Computed values

We ran r2SCAN+rVV10 on the band of the O-H stretch of hydrogen-bonded OH bonded to Mo (one mode per cell) at the reacting site after the step O-MoCl4* + H2O → O-MoCl3(OH)* + HCl (earlier: MoCl5 binds at O-H and loses Cl as HCl) on Q³ α-cristobalite SiO2(101) surface (4.9 SiOH nm⁻²) (1.6 nm² cell) (remark: the product may have lower forms) and found that its bond length averaged over the stretching bonds is 1.001 Å, its longitudinal Cartesian force constant between the bonded atoms is 32.3 eV/Å² and its H···O hydrogen-bond length is 1.63 Å. When monoclinic Ca2Pt2Ge in C2/c (r2SCAN structure, axes b < c < a) is calculated with LAK + Boltzmann transport with a constant relaxation time (remark: the same calculation in r2SCAN missed its lab check on Hall coefficients for a constant mean free path; the mean Hall coefficient's sign depends on the scattering that is assumed; so anisotropic that a polycrystal's value can lie far from the mean), the ordinary Hall coefficient R_0 in the weak-field limit at 295 K, averaged over directions (negative for electron-like carriers) is 0.739 ×10⁻¹⁰ m³/C. We ran detailed balance with unit sticking on rev-vdW-DF2 on Al(CH3)2Cl(ads) on Al3Ta(110) with Al termination (remark: this method missed its lab check on binding energies) and found that its common logarithm of the desorption rate coefficient k_des in s⁻¹ at 200 °C is 2.6, its common logarithm of the desorption rate coefficient k_des in s⁻¹ at 300 °C is 5.2 and its common logarithm of the desorption rate coefficient k_des in s⁻¹ at 400 °C is 7.1. We ran HSE06 (relaxed in HSE06) on interstitial O in amorphous InGaZnO4 (cooled at 270 K/ps) (at a site where it rests at charge 0 as a peroxide ion, with O bonded to Ga at 2.05 Å, and O bonded to Zn at 1.98 Å, In at 2.28 Å, In at 2.29 Å, Fermi level at the conduction band minimum, against ½O2) (remark: a learned potential made the glass; not checked against measurements, and a related check on crystals missed; one site in one model; includes a lasting rearrangement of the glass; a lower form of another sort isn't counted) and found that its defect formation energy, q = -1 is 0.40 eV. When the gas-phase insertion AlH(CH3)2 + SiCl2 → AlH(SiCl2CH3)(CH3) is calculated with CCSD(T)//ωB97X-D3(BJ), the ΔH of reaction at 298 K is -152.1 kJ mol⁻¹. We ran r2SCAN+rVV10 on the reaction HfCl4 → HfCl3* + Cl* at a full inhibitor layer of ethanol (bound by EtOH → C2H5O* + ½ H2; 6.7 per nm²) on bare W(110) (1.48 nm² cell) (remark: includes a rearrangement of the surface; the inhibitors move aside, over an unknown barrier) and found that its partial charge of the reacting W atom at the transition state from Bader analysis is 0.33 e, its partial charge of the reacting Hf atom at the transition state from Bader analysis is 2.45 e and its partial charge of the reacting Cl atom at the transition state from Bader analysis is -0.69 e. We ran transition-state theory on RPBE//r2SCAN+rVV10 on the reaction SiH2Cl* → SiH2* + Cl* (further dissociation; following SiH2Cl2 → SiH2Cl* + Cl*; the grafted Si is bonded to three Mo of the surface) on uncovered Mo(110) surface (1.12 nm² cell) (remark: not checked against measurements) and found that its log10 of k in 1/s for the activated step at a temperature of 100 °C is 7.9, its log10 of k in 1/s for the activated step at a temperature of 200 °C is 8.9, its log10 of k in 1/s for the activated step at a temperature of 300 °C is 9.5 and its log10 of k in 1/s for the activated step at a temperature of 400 °C is 10.0. When rhombohedral HfNi3 in R-3m (r2SCAN structure) is calculated with r2SCAN + SOC + Boltzmann transport with a constant mean free path (remark: not checked against measurements), the [ρ(B) − ρ(0)]/ρ(0) (orbital, B ⊥ J, mean of three axes, Bλ = 100 T nm) is 1.0 %, the [ρ(B) − ρ(0)]/ρ(0) (orbital, B ⊥ J, mean of three axes, Bλ = 1000 T nm) is 41 %, the longitudinal orbital magnetoresistance Δρ/ρ at Bℓ = 100 T nm, averaged over three axes is 0.41 % and the longitudinal orbital magnetoresistance Δρ/ρ at Bℓ = 1000 T nm, averaged over three axes is 12 %. When an Al–O defect pair (Al_Si–O_i) in β-Si3N4 (charge +1, spin 1, about C1 symmetry, nucleus: Si with 4 N at 1.71 to 1.78 Å, 1.78 Å from the atom with the most spin) is calculated with PBEsol on HSE06 geometries (remark: the isotropic part lacks core polarization), the Fermi-contact hyperfine coupling a for silicon-29 is 7.50 MHz and the b(²⁹Si) (A∥ = a + 2b) is -0.14 MHz. When the reaction cyclo[CH(SiI)CHCHCHCH]* → (Cp)* + SiI* on Sc/Si-terminated ScSi(010) (axes c < a < b) is calculated with rev-vdW-DF2 (remark: not checked against measurements; the program warned about an electronic state), the energy change of the surface reaction, each species adsorbed on its own is -2.09 eV. When the gas-phase dissociative ionization e⁻ + AsH2(tBu) → AsH(tBu)⁺ (rearranged) + H + 2 e⁻ is calculated with CCSD(T)//ωB97X-D3(BJ) (remark: not checked against measurements), the thermochemical threshold at 0 K is 10.87 eV. When Cu in place of one Al atom in the top plane of the Al/Co-terminated CoAl(110) surface is calculated with BEEF-vdW on rescaled rev-vdW-DF2 geometries (remark: the same calculation in rev-vdW-DF2 missed its lab check on pure metals), the E_f(Cu_Al) with respect to solid Cu and Al is 1.65 eV and the E_segr from a like site at 4.1 Å depth to this site (negative if exothermic) is -0.16 eV. We ran ωB97M-V/SMD//B3LYP-D4 on the first transition state in the aqueous cleavage of the Si-N bond of Si(NH2)3-NHSi(OH)3 (a cluster model of silicon nitride) by HF (3 further explicit waters, etchant at 1 mol/L, associative path; at this point: Si-F forms) and found that its Wiberg bond index of the Si–N bond to the leaving group is 0.76, its q_IAO(central Si) is 1.76 e, its q_IAO(leaving N) is -1.22 e and its Si-F Wiberg bond order (forming bond) is 0.12. We ran ωB97M-V//ωB97X-D3(BJ) on the gas-phase dissociation FeCp(NH2)⁺ → FeCp + NH2⁺ (remark: not checked against measurements; a structure keeps a stray imaginary mode; a ground state's spin is unsure) and found that its E_diss at 0 K is 7.38 eV. When the detachment of the N,N'-dimethylacetamidinate ligand from Al(Me-amd)I* to form AlI* + Me-amd* on RhAl(110) with a mixed Al–Rh top layer (Me-amd: N,N'-dimethylacetamidinate) is calculated with rev-vdW-DF2 (remark: this method missed its lab check; a pose with a barely broken bond is lower; DFT didn't follow the whole path), the barrier height from the adsorbed reactant to the transition state is 0.65 eV. When an S atom (bonded to H and C, and to 2 Ru of the surface) of intact adsorbed EtSH on pristine ruthenium (0001) substrate (coverage 0.99 per nm²) is calculated with r2SCAN+rVV10 (remark: at best metastable, as a reacted form is lower), the sulfur–hydrogen bond length is 1.36 Å, the sulfur–carbon bond length is 1.84 Å, the smallest r(S–Ru) to a substrate atom is 2.30 Å, the distance from S to the farthest surface Ru atom bonded to it is 2.31 Å and the vertical distance above the highest heavy atom of the adsorbate-free surface is 1.9 Å. When dissociative ionization of gaseous In(OAc) by electron impact yielding In⁺ + OAc + 2 e⁻ is calculated with r2SCAN-D4//ωB97X-D3(BJ) (remark: not checked against measurements), the thermochemical threshold at 0 K is 10.01 eV. We ran r2SCAN+rVV10 on polar orthorhombic (Pca21) Hf0.5Zr0.5O2 with Sn on 6.25% of the cation sites ((001) film at +2% biaxial strain, one quasi-random Hf15Zr15Sn2O64 cell) and found that its mass density is 7.976 g/cc and its effective frequency of the polar phonons is 285 cm-1. When a freestanding Al2O3 thin film with (100) surfaces and 4 cation layers derived from the bulk θ structure (C2/m) (indexed on a 11.8 × 2.9 × 5.6 Å cell, bare) is calculated with r2SCAN+rVV10 (remark: not checked against measurements; the k-mesh can miss a band edge), the electron affinity from the bulk CBM, averaged over both surfaces is 1.49 eV. When polar orthorhombic (Pca21) ZrO2 with Sc on 6.25% of the cation sites and compensating vacancies on 1.56% of the O sites ((001) film at +1% biaxial strain, one quasi-random Zr30Sc2O63 cell, uniform polarization reversal with oxygen crossing the cation planes, through Pbcm) is calculated with r2SCAN+rVV10 (remark: this method missed its lab check; real films switch at far lower fields), the E_c,int from the path's maximum slope, forward direction is 14.7 MV/cm and the intrinsic coercive field for backward switching, from the steepest slope of the energy path is 14.4 MV/cm. We ran r2SCAN-D4//ωB97X-D3(BJ) on the gas-phase ion-pair formation e⁻ + TiCl3I → TiCl2I⁺ + Cl⁻ + e⁻ (remark: not checked against measurements) and found that its thermochemical threshold at 0 K is 8.99 eV. When gaseous Cp⁻ (singlet, anion of: cyclopentadienyl radical) is calculated with ωB97X-D3(BJ), the E_ZPE is 2.140 eV. When a pseudomorphic Mo overlayer on single-layer MoS2 is calculated with rev-vdW-DF2 (remark: the same calculation in r2SCAN+rVV10 missed its lab check on wetting), the differential formation energy per atom of monolayer 1, unstrained bulk metal reference (wetting if negative) is 2.47 eV, the ΔE_f (ML 2) per atom vs. unstrained bulk metal is -0.06 eV, the ΔE_f (ML 3) per atom vs. unstrained bulk metal is 0.57 eV, the formation energy of the first monolayer per unit area, from the bulk metal and the bare substrate is 4.55 J/m2 and the E_b(1 ML) = (E_slab + N E_atom − E_ML/slab)/N is 4.29 eV. When planar-constrained hexagonal h-Al0.75Sc0.25N with 8.33% of the cations replaced by Zn and 8.33% by Si (stress-free, one quasi-random Al28Sc12Si4Zn4N48 cell) is calculated with r2SCAN+rVV10, the average Bader charge per Al atom is 2.51 e, the average Bader charge per Si atom is 3.13 e, the average Bader charge per Sc atom is 1.88 e, the average Bader charge per Zn atom is 1.13 e and the average Bader charge per N atom is -2.29 e.